neutral Ne atom interacting with a second neutral Ne atom in vacuum, lowest electronic state found, interaction energy divided by the bare nuclear Coulomb repulsion | scalar-relativistic r2SCAN (remark: this method missed its lab check on noble gases' repulsion below 80 eV) | screening function (0.1 Å apart) 0.531 | screening function (0.125 Å apart) 0.466 | screening function (0.15 Å apart) 0.413 | screening function (0.2 Å apart) 0.333 | screening function (0.25 Å apart) 0.273 | screening function (0.3 Å apart) 0.221
single gas-phase pair of neutral Ar and Te atoms, lowest electronic state found, interaction energy divided by the bare nuclear Coulomb repulsion | scalar-relativistic r2SCAN (remark: not checked against measurements) | screening function (0.6 Å apart) 0.0440 | screening function (0.7 Å apart) 0.0307 | screening function (0.8 Å apart) 0.0222 | screening function (0.9 Å apart) 0.0166 | screening function (1 Å apart) 0.0126 | screening function (1.1 Å apart) 0.00954
single gas-phase pair of neutral Cl and Sn atoms, lowest electronic state found, interaction energy divided by the bare nuclear Coulomb repulsion | scalar-relativistic r2SCAN (remark: not checked against measurements) | screening function (1.2 Å apart) 0.00600 | screening function (1.3 Å apart) 0.00430 | screening function (1.4 Å apart) 0.00297 | screening function (1.5 Å apart) 0.00193 | screening function (1.6 Å apart) 0.00115 | screening function (1.8 Å apart) 0.000120
single gas-phase pair of neutral Cr and Tl atoms, lowest electronic state found, interaction energy divided by the bare nuclear Coulomb repulsion | scalar-relativistic r2SCAN (remark: not checked against measurements; lacks spin-orbit coupling, which matters here) | screening function (1 Å apart) 0.00648 | screening function (1.1 Å apart) 0.00473 | screening function (1.2 Å apart) 0.00349 | screening function (1.3 Å apart) 0.00253 | screening function (1.4 Å apart) 0.00184 | screening function (1.5 Å apart) 0.00132
an isolated pair of neutral B and Si atoms, lowest electronic state found, the interaction energy over the bare nuclei's repulsion | scalar-relativistic r2SCAN (remark: not checked against measurements) | screening function (0.3 Å apart) 0.236 | screening function (0.35 Å apart) 0.195 | screening function (0.4 Å apart) 0.160 | screening function (0.45 Å apart) 0.131 | screening function (0.5 Å apart) 0.108 | screening function (0.6 Å apart) 0.0751
single gas-phase pair of neutral Sc and Au atoms, lowest electronic state found, interaction energy divided by the bare nuclear Coulomb repulsion | scalar-relativistic r2SCAN (remark: not checked against measurements) | screening function (0.3 Å apart) 0.118 | screening function (0.35 Å apart) 0.0921 | screening function (0.4 Å apart) 0.0723 | screening function (0.45 Å apart) 0.0574 | screening function (0.5 Å apart) 0.0462 | screening function (0.6 Å apart) 0.0310
single gas-phase pair of neutral He and Ba atoms, lowest electronic state found, interaction energy divided by the bare nuclear Coulomb repulsion | scalar-relativistic r2SCAN (remark: not checked against measurements) | screening function (0.1 Å apart) 0.463 | screening function (0.125 Å apart) 0.401 | screening function (0.15 Å apart) 0.353 | screening function (0.2 Å apart) 0.280 | screening function (0.25 Å apart) 0.224 | screening function (0.3 Å apart) 0.179
single gas-phase pair of neutral I and Bi atoms, lowest electronic state found, interaction energy divided by the bare nuclear Coulomb repulsion | scalar-relativistic r2SCAN (remark: not checked against measurements) | screening function (0.9 Å apart) 0.00877 | screening function (1 Å apart) 0.00622 | screening function (1.1 Å apart) 0.00443
single gas-phase pair of neutral F and Te atoms, lowest electronic state found, interaction energy divided by the bare nuclear Coulomb repulsion | scalar-relativistic r2SCAN (remark: not checked against measurements) | screening function (1.1 Å apart) 0.00706 | screening function (1.2 Å apart) 0.00424 | screening function (1.3 Å apart) 0.00232 | screening function (1.4 Å apart) 0.00102 | screening function (1.5 Å apart) 0.000169 | screening function (1.6 Å apart) -0.000383
single gas-phase pair of neutral C and Cr atoms, lowest electronic state found, interaction energy divided by the bare nuclear Coulomb repulsion | scalar-relativistic r2SCAN (remark: not checked against measurements) | screening function (0.35 Å apart) 0.147 | screening function (0.4 Å apart) 0.121 | screening function (0.45 Å apart) 0.100 | screening function (0.5 Å apart) 0.0828 | screening function (0.6 Å apart) 0.0539 | screening function (0.7 Å apart) 0.0342
single gas-phase pair of neutral Ne and Y atoms, lowest electronic state found, interaction energy divided by the bare nuclear Coulomb repulsion | scalar-relativistic r2SCAN (remark: not checked against measurements) | screening function (1.8 Å apart) 0.000834 | screening function (2 Å apart) 0.000431 | screening function (2.2 Å apart) 0.000238 | screening function (2.4 Å apart) 0.000138 | screening function (2.6 Å apart) 8.77e-05 | screening function (2.8 Å apart) 5.85e-05
an isolated pair of neutral Na and Sc atoms, lowest electronic state found, the interaction energy over the bare nuclei's repulsion | scalar-relativistic r2SCAN (remark: not checked against measurements) | screening function (2.6 Å apart) -8.79e-05 | screening function (2.8 Å apart) -0.000211